compound & symmetry & case & method & ionization potential [eV] & experiment \\
\hline
tetragonal SnMnBiO$_{6}$(100) surface & P4$_{2}$nm & top layer O, then 2 O, BiMnSn, 2 O, O, O, 2 O, BiMnSn and 2 O, from the bulk band edges & r2SCAN & 6.37 & - \\
monoclinic KSbS$_{2}$(001) surface & C2/c & top layer S, then KSb, from the bulk band edges & r²SCAN+rVV10 & 4.85 & - \\
rhombohedral K$_{4}$CdCl$_{6}$ (tetrapotassium cadmium hexachloride) & R$\bar{3}$c & (10$\bar{1}$1) slab, top layer K, then Cl, from the bulk band edges & HSE06 & 7.21 & - \\
trigonal Sr$_{3}$Te$_{2}$Se(10$\bar{1}$2) surface & P$\bar{3}$m1 & top layer Sr$_{3}$Te$_{2}$Se, then Sr$_{3}$Te$_{2}$Se, from the bulk band edges & r²SCAN+rVV10 & 4.61 & - \\
cubic Ta$_{2}$ZnN$_{4}$(111) surface & Fd$\bar{3}$m & top layer a half layer of Ta, then Zn, from the bulk band edges & HSE06 & 3.70 & - \\
tetragonal Ga$_{2}$Se$_{3}$ (digallium triselenide) & I4$_{1}$md & (101) slab, top layer a half layer of Ga, then Se, from the bulk band edges & r²SCAN+rVV10 & 6.01 & - \\
orthorhombic HfAgF$_{5}$(001) surface & Immm & top layer F, then AgHfF$_{3}$, from the bulk band edges & r2SCAN & 7.31 & - \\
rhombohedral GdRbS$_{2}$(10$\bar{1}$4) surface & R$\bar{3}$m & top layer S, then RbGd, from the bulk band edges & r²SCAN+rVV10 & 4.89 & - \\
monoclinic Zr$_{2}$MnNaF$_{11}$(100) surface & C2/m & top layer a half layer of F, then F, from the bulk band edges & r²SCAN+U & 7.77 & - \\
tetragonal BeAg$_{2}$SiTe$_{4}$(110) surface & I$\bar{4}$ & top layer a half layer of AgBe, then Te, from the bulk band edges & r²SCAN+rVV10 & 5.42 & - \\
CuO & P42/mmc & (101) surface, ending in O over 2 Cu, from the bulk band edges & HSE06 & 6.39 & CuO (C2/c): ionisation energy = 5.34 eV (photoemission threshold) \\
hexagonal Mn$_{2}$SrBaO$_{6}$(10$\bar{1}$1) surface & P6$_{3}$/mmc & top layer O (out of BaO$_{3}$), then Sr, from the bulk band edges & HSE06 & 6.20 & - \\